Calculated properties

β-Si3N4 (P63/m), Al on Si's site next to Si on N's site, on the N site with 3 Si neighbours at a mean 1.73 Å, net spin 1 μB at charge +3 and 0 μB at charge +2, in a metastable form at charge +2 by HISS (remark: one charge is never the lowest (negative U)) → mass-weighted displacement ΔQ between the charge states (+3/+2) 1.97 amu^½ Å, largest displacement of an atom between the charge states (+3/+2) 0.26 Å